## H-terminated Si(100)-(2×1) (one H per dimer atom), gain peak (mostly the C-C stretch of CH3 bonded to C) in the infrared difference spectrum (after less before, reacting groups only, field normal to the surface, 20 cm-1 line width) of the step Si-H* + Ir(acac)3 → Si-Ir(acac)2* + Hacac, cell covering 1.2 square nanometres
r2SCAN+rVV10 results
remark: the product may have lower forms
ν̃_harm: 1291 cm-1

## Be/Ge co-doped rocksalt GaN with 16.7% Be and 16.7% Ge on the cation sites, fully relaxed, single Ga32Be8Ge8N48 SQS
HSE06 on r2SCAN+rVV10 geometries results
remark: the same calculation in r2SCAN+rVV10 missed its lab check
energy relative to the wurtzite phase: 913.6 meV per formula unit

## amorphous In-Zn-O with In:Zn = 1:3, O atom (neighbours Zn at 1.91 Å (which has 4 O), Zn at 1.94 Å (3 O), Zn at 2.00 Å (3 O), In at 2.16 Å (5 O); 2.59 Å from the defect) at an O vacancy holding one H (charge +1; as H on metal; the missing O was bonded to 1 In and 3 Zn; nearest metals Zn at 2.0 Å, Zn at 2.1 Å, In at 2.4 Å, Zn at 2.8 Å and Zn at 3.4 Å)
LAK ΔSCF on r2SCAN geometries results
remark: not checked against measurements; a learned potential made the glass; without the cell's charged background, about 0.2 eV higher per unit of positive charge
O 1s BE shift vs. mean O BE of the defect-free film: 0.29 eV

## hydroxylated monoclinic ZrO2 (-111) facet with 4.5 μ-OH groups per nm², O atom (bonded to C, and to Zr of the surface) of intact adsorbed tricarbonyl(1,3-cyclohexadiene)ruthenium, coverage = 0.75/nm2
r2SCAN+rVV10 results
bonded O–C distance: 1.15 Å
length of the O-Zr bond to the substrate: 2.69 Å
height along the surface normal, measured from the adsorbate-free slab's topmost heavy atom: 1.4 Å